Calculated properties

bare (110)-oriented RuO2 surface, ordered monolayer of the amine C4H11N (R-NH2 → RNH2*, R = butyl), grafting density 2.55 molecules/nm², 1 per simulation cell; optB88-vdW on rev-vdW-DF2 geometries (remark: not checked against measurements; r2SCAN+rVV10's magnetism here may be an artefact; noisy by about 0.05 eV); bare-substrate work function 5.75 eV
bare (100)-oriented MgO surface, ordered monolayer of the phosphonic acid C12H27O3P (R-PO(OH)2 → RPO3H* + H*, R = dodecyl, H* on a surface anion), grafting density 3.25 molecules/nm², 2 per simulation cell; r²SCAN+rVV10 on rev-vdW-DF2 geometries (remark: not checked against measurements); per-molecule reaction energy ΔEr (from the uncoated surface and gaseous reactant, ΔEr < 0 favorable) -3.31 eV
rupture of the Ga-N linkage in the GaF2(H2O)-NHGa(OH)2(H2O) cluster (a model of GaN) by H2O2 with its O-O bond intact, in water, 3 additional explicit waters, etchant concentration 1 mol/L, via initial coordination of the entering group to the metal; ωB97M-V/SMD//B3LYP-D4 (remark: this method missed its lab check; includes the metal's uptake of water; the metal may hold too few waters; forms with a further bridge, which can be much lower, were left out); reactant complex (RC) electronic energy relative to infinitely separated reactants -86.8 kJ mol⁻¹; electronic energy of the first transition state relative to the separated reactants (2 Ga-O bonds form and H transfer) -43.8 kJ/mol; electronic energy of the uncleaved intermediate with a new non-water group attached to the metal, relative to the sum of the isolated reactant energies -74.7 kJ mol⁻¹; TS2 electronic energy (Ga-N bond breaks, vs. free reactants) -9.8 kJ mol⁻¹; electronic energy of the post-reaction complex with respect to the separated reactants -91.5 kJ mol⁻¹
bare Si0.5Ge0.5(100) surface, buckled-dimer p(2×2) phase, etch step PF3(g) → F (on 1 Si) + PF2 (on 1 Ge) (PF3 breaking its P-F bond), 1.22 nm² supercell; transition-state theory on r²SCAN+rVV10 (remark: not checked against measurements; a higher saddle may lie on the way; one random arrangement of the alloy); log10 of the reaction rate per free site in s⁻¹ from the gas phase at 1 Torr and 250 °C 3.6; log10 of the reaction rate per free site in s⁻¹ from the gas phase at 1 Torr and 600 °C 3.0; log10 of the rate constant in s⁻¹ for reaction from the adsorbed state at 25 °C 1.6; log10 of the rate constant in s⁻¹ for reaction from the adsorbed state at 250 °C 6.5; log10 of the rate constant in s⁻¹ for reaction from the adsorbed state at 600 °C 9.1
Al3Hf (space group I4/mmm), free-standing 0.47 nm diameter [100] nanowire, Al3Ti-type (D022), 4 atoms per axial period, composition Al3Hf; r2SCAN (remark: not checked against measurements; magnetic here, unlike the bulk, perhaps spuriously); excess energy with respect to bulk at 0 K 1.911 eV/atom; (E − E_bulk)/A at 0 K (A the nominal surface area) 2.12 J m⁻²
gaseous Ru(EtCp)2, name: bis(ethylcyclopentadienyl)ruthenium; binary-encounter-Bethe (BEB) theory on G0W0 levels//ωB97X-D3(BJ) (remark: not checked against measurements); 8 eV total electron ionisation (EI) cross-section 0.413 Å²; 10 eV total electron ionisation (EI) cross-section 2.27 Å²; 12 eV total electron ionisation (EI) cross-section 4.54 Å²; 15 eV total electron ionisation (EI) cross-section 9.68 Å²; 20 eV total electron ionisation (EI) cross-section 19.1 Å²; 30 eV total electron ionisation (EI) cross-section 32.3 Å²
rutile (TiO2), magnesium substitutional on titanium neighboring an aluminum substitutional on titanium, charge 0, spin 1/2, about C1 symmetry, nucleus: Mg with 6 O at 1.99 to 2.29 Å, part of the defect, 2.98 Å from the atom with the most spin; PBEsol on HSE06 geometries (remark: a lower, rearranged state exists; the isotropic part lacks core polarization); isotropic part of the ²⁵Mg hyperfine tensor -0.29 MHz; ²⁵Mg axial hyperfine parameter b (A∥ = a + 2b) -0.38 MHz
amorphous SiO2 with one OH group to six Si (modelled as Si36O75H6), reaction Si-O + H2S → Si-SH + H-O of one molecule with one Si-O bond, at one 1.61 Å bond picked for a low product, with the attacked Si bonded to 4 O, and the leaving O to 2 Si at an angle of 141° to the bond; r²SCAN+rVV10 (remark: this method missed its lab check on reaction energies; the glass is a bond-switching model); reaction free energy ΔG (T = 25 °C, p = 1 bar for each gas) 0.75 eV; reaction free energy ΔG (T = 400 °C, p = 1 bar for each gas) 1.35 eV; reaction free energy ΔG (T = 900 °C, p = 1 bar for each gas) 2.09 eV
Si(100)-(2×1), with one Br on each dimer atom, one impact of a neutral 5 eV F atom, incident along the normal, aimed at a point 0.1 Å from the highest Si atom, on a line that passes 0.77 Å from Br 2.1 Å above the top and 0.10 Å from Si at the top, slab at 0 K, at the moment of the greatest force on the projectile; r²SCAN molecular dynamics (remark: one trajectory, not a mean); force felt by the impacting particle 17.9 eV/Å; nearest-neighbour projectile–Br separation dNN 1.49 Å; instantaneous penetration depth of the projectile from the topmost host atom (negative above it) -3.28 Å; projectile kinetic energy Ek 1.86 eV
α-cristobalite SiO2(101) surface with 4.9 single silanol groups per nm², band of the skeletal bend at SiH bonded to two N and O (mixed with the skeletal bend at N bonded to two C, Hf and Si; one mode per cell) at the reacting site after the step Hf-O-H* + SiH(NMe2)3 → Hf-O-SiH(NMe2)2* + HNMe2 (earlier: HfCl4 binds at O-H and loses Cl as HCl, then H2O replaces the grafted group's Cl with OH, releasing HCl (three times)), 1.6 nm² supercell; r²SCAN+rVV10 (remark: such values missed their lab check in r2SCAN+rVV10; the product may have lower forms); vibrational frequency in the harmonic approximation 477 cm⁻¹; vibrational wavenumber in the harmonic approximation with hydrogen exchanged for deuterium 453 cm⁻¹
scandium and phosphorus co-doped Hf0.5Zr0.5O2, monoclinic P21/c polymorph, 6.25% and 6.25% of cation sites respectively, zero external stress, random alloy modelled by one Hf14Zr14Sc2P2O64 SQS; LDA (remark: not checked against measurements); average high-frequency dielectric constant ε∞ 4.96
h-BN, silicon substitutional on boron, N↑ − N↓ equivalent to 0 μB at q = +1 and 1 μB at q = 0; HISS (remark: other motions may carry the capture; one vibration describes it poorly; from an extrapolated curve; such barriers missed their lab check, and real ones can be far lower); Marcus activation energy for hole capture by the defect in charge state 0 0.31 eV
decomposition of adsorbed Hf(NH2)(HF)F3 to adsorbed Hf(NH2)F3 and adsorbed HF on Hf/N-terminated HfN(100); harmonic transition-state theory on r²SCAN+rVV10//rev-vdW-DF2 (remark: the same calculation in rev-vdW-DF2 missed its lab check on barriers; freeing the products takes more than this barrier; a reactant or product has no intact minimum); log10(kf/s⁻¹) at 200 °C 9.1; log10(kf/s⁻¹) at 300 °C 9.7; log10(kf/s⁻¹) at 400 °C 10.2
C2H6(a) → 2 CH3(a) over Pt(111); rev-vdW-DF2 (remark: this method missed its lab check); energy barrier for the surface reaction from the adsorbed initial state 2.26 eV; transition-state level on the energy profile, with the gas-phase reactant as zero 1.97 eV
a-In–Ga–Zn–O with cation ratio In:Ga:Zn = 1:4:1, Ga atom (bonded to 4 O; 3.98 Å from the defect) at interstitial H (charge -1; as H on metal; nearest metals Zn at 1.6 Å, Ga at 1.8 Å, Ga at 2.4 Å, Ga at 2.8 Å and Ga at 2.9 Å); LAK on r²SCAN geometries (remark: such values missed their lab check; a learned potential made the glass; usually not the lowest form at this charge; includes a lasting rearrangement of the glass); ⁷¹Ga quadrupole coupling constant (C_Q) -6.9 MHz
AlN(10-10) (clean surface), surface Al atom (bonded to 3 N, and to Si of the adsorbate; 0.1 Å above the adsorbate-free surface's top heavy atom) beside the adsorbed product of the step Si2Cl6 → SiCl3* + SiCl3* (SiCl3 = trichlorosilyl), adsorbed at an areal density of 1.08/nm²; r²SCAN ΔSCF on r²SCAN+rVV10 geometries (remark: its lab check passed, but had no case like this; the product may have lower forms); Al 2p3/2 core-level shift with respect to the substrate line 1.26 eV; initial-state Al 2p3/2 chemical shift referenced to the substrate signal 1.46 eV; Al 2p3/2 final-state shift vs. the substrate line -0.20 eV
bixbyite In2O3 (space group Ia-3), C on O's site next to Mo on In's site, in its lowest form at each charge; r2SCAN (remark: not checked against measurements); relaxation volume for q = +1, EF at the VBM -1.5 Å³; relaxation volume in charge state +1 with the Fermi level at the conduction band minimum 3.9 Å³; lowest (most negative or least positive) strain derivative of the formation energy among defect orientations, (001) biaxial tension, charge state +1, Fermi level at the valence band maximum 12 meV/%; (dE_f/dε_∥)_max over orientations, (001) biaxial strain, tension positive, q = +1, EF = E_VBM 21 meV/%; lowest slope of formation energy vs. tensile strain among defect orientations, uniaxial stress along [110], charge +1, Fermi level at the valence band maximum -19 meV/%; max ∂E_form/∂ε for [110] uniaxial stress, tension positive, maximum taken over orientations, charge state q = +1, εF = VBM 28 meV/%
Si DB backed by three Si atoms near the Si(001)/HfSiO4 interface, 0.5 Å into the Si from interface 2, the lower (001) face of Si against HfSiO4, total charge 0, reaction: Si-H + HF → Si-F + H2; RPBE (remark: one path at one site in one model; not checked against measurements); relative energy of the initial configuration (zero: neutral passivated defect alone + gaseous HF) 0.15 eV; TS energy vs. isolated neutral passivated site + HF(g) 1.45 eV; final-state energy minus the summed energies of the separate neutral passivated site and gas-phase HF molecule -0.30 eV; reaction energy at infinite separation of reactants and products -0.78 eV
β-Ga2O3, missing oxygen atom neighboring a carbon substitutional on oxygen, O sites with 4 Ga ligands, mean bond length 2.01 Å, and 3 Ga ligands, mean bond length 1.87 Å, net spin moment 1 μB when the charge is +3 and 0 μB when it is +2; r2SCAN (remark: one charge is never the lowest (negative U); the pair isn't bound at some charges; the host also self-traps holes; from an extrapolated curve; such barriers missed their lab check, and real ones can be far lower); Marcus activation energy for hole capture by the defect in charge state +2 0.12 eV
amorphous In-Ga oxide (In:Ga = 1:1), O atom (bonded to 3 In; 2.88 Å from the defect) at an O vacancy holding one H (charge -1; as H on metal; the missing O was bonded to 2 In and 2 Ga; nearest metals Ga at 2.3 Å, In at 2.3 Å, Ga at 2.5 Å, In at 2.7 Å and Ga at 2.8 Å); r2SCAN (remark: such values missed their lab check; a learned potential made the glass; it may ionize in a larger cell; metals trap two of the electrons, and in HSE06 such forms are almost never as stable as charge +1); ¹⁷O NMR quadrupolar coupling parameter C_Q 4.85 MHz; EFG tensor asymmetry 0.22
solution-phase equilibrium C2H4NO2⁻ + [Ge(H2O)4]²⁺ ⇌ [Ge(C2H5NO2)(OH)(H2O)]⁺ + 2 H2O (solvent: water), ligand, in any protonation state: glycinate; LC-ωPBE-D3(BJ)/SMD//B3LYP-D4 with no outer waters (remark: the same calculation in ωB97M-V/SMD missed its lab check; the method's mean absolute error on like measurements is 10.4 log units); log K for binding at 25 °C 28.3
amorphous Ga-Zn oxide (Ga:Zn = 1:5), O atom (bonded to 3 Zn at 1.92 to 1.98 Å), defect-free, quenched sample 7; LAK on r²SCAN geometries (remark: such values missed their lab check; a learned potential made the glass); ¹⁷O NMR quadrupolar coupling parameter C_Q 3.51 MHz
amorphous Al2O3 with 7.2 OH groups/nm², Mo atom (in C12H31MoN4; bonded to 4 N, and to O of the surface) of reacted Mo(NtBu)2(NMe2)2 (turned into C12H31MoN4 (with H from the slab, on O)), adsorbed at an areal density of 0.45/nm²; r²SCAN+rVV10 (remark: one small patch, and a learned potential made the glass; the surface is metastable, as it has a lower form; other products may be lower); minimum Mo–N bond length 1.75 Å; length of the longest molybdenum–nitrogen bond 2.25 Å; r(Mo_ads–O_surf) 2.16 Å; perpendicular height above the outermost heavy atom of the adsorbate-free substrate 1.3 Å
amorphous indium niobium oxide (In:Nb = 5:1 in atomic ratio) with interstitial hydrogen, mean value over the sites; DD-PBE0 (remark: a learned potential made the glass; not checked against measurements; in r2SCAN it would probably ionise first at some sites); lowest barrier for a single H hop between metal atoms, charge state -1 0.96 eV
the gas-phase protolysis WOCl4 + HBr → WOBrCl3 + HCl; PW6B95-D3(BJ)//ωB97X-D3(BJ) (remark: the same calculation in ωB97M-V missed its lab check on transition metals' reaction enthalpies); heat of reaction ΔH at 298 K -1.0 kJ mol⁻¹
2D heterojunction of monolayer PtSe2 and polar α-In2Se3-structured monolayer Al2Se3, 1×1 top layer, 1×1 polar bottom layer strained to fit, its intrinsic dipole pointing to PtSe2 above its fourfold side; rev-vdW-DF2 (remark: not checked against measurements; sensitive to the choice of valence shells); interlayer BE 17.91 meV/Å^2; spacing of the atomic planes bounding the van der Waals gap 3.140 Å
elementary step CH2N* → CH2* + N* at the Co/Si-terminated (110) surface of CoSi2; harmonic transition-state theory on optB88-vdW//rev-vdW-DF2 (remark: the same calculation in rev-vdW-DF2 missed its lab check on barriers); log10(kf/s⁻¹) at 200 °C -0.6; log10(kf/s⁻¹) at 300 °C 1.7; log10(kf/s⁻¹) at 400 °C 3.3; log10 of the reverse rate coefficient in s⁻¹ per surface site at 300 °C, for unit coverages of the reacting species -0.7
reaction Hf(N(CH3)2)(Cp)* → Hf(N(CH3)2)* + (Cp)* on Si-terminated HfSi(210) (axes b < c < a); optB88-vdW//rev-vdW-DF2 (remark: the same calculation in rev-vdW-DF2 missed its lab check; the saddle has no imaginary mode on a rigid slab; a much lower path may exist); energy barrier for the surface reaction from the adsorbed initial state 2.03 eV
Ti5Si3 (space group P63/mcm), interstitial chlorine, 1 bar Cl2 atmosphere, in the absence of compound formation; RPBE on rescaled r²SCAN geometries (remark: not checked against measurements; beyond the dilute limit, so only a formal value); base-10 logarithm of the solid solubility of chlorine at 100 °C in atoms per matrix atom 7.9; base-10 logarithm of the solid solubility of chlorine at 400 °C in atoms per matrix atom 1.9; base-10 logarithm of the solid solubility of chlorine at 800 °C in atoms per matrix atom -0.9
Ru2Al3 (space group I4/mmm), free-standing 0.22 nm thick (110) film, 1-atomic-layer slab; PBEsol on rescaled r²SCAN geometries; electronic density of states at the Fermi energy, N(EF) 0.670 states/(eV atom)
OsAl (space group Pm-3m), neutral Os vacancy, rich limits set by the pure elements or spontaneous vacancies, ignoring other compounds; PBEsol on r²SCAN geometries (remark: not checked against measurements); formation energy under Os-rich conditions 1.39 eV; formation energy under Al-rich conditions 0.69 eV
O vacancy near the interface of amorphous Al2O3 on monolayer WSe2, site in the amorphous Al2O3 film, 4.8 Å off interface 1, CN = 3 (Al); TASK (remark: one site in one model; shallow levels aren't counted; includes a wider rearrangement of the stack; a lower structure may be missing); stable charge q (EF at the ML WSe2 VBM) 2 e; energetically favored charge state for a Fermi energy at the bottom of the conduction band of single-layer WSe2 0.00 e